Calculated properties

compound, space group, functional, result
Rh6CaSi3As, P-6m2, r²SCAN, Ca-3d N(EF) per eV per Ca atom 0.20; Rh-4d N(EF) per eV per Rh atom 0.39; Si-3p N(EF) per eV per Si atom 0.17; As-4s N(EF) per eV per As atom 0.088; As-4p N(EF) per eV per As atom 0.15
Pd2Rh3Fe3, Immm, r²SCAN, mean Bader atomic volume of iron 10.3 Å3; mean Bader atomic volume of rhodium 16.6 Å3; mean Bader atomic volume of palladium 15.4 Å3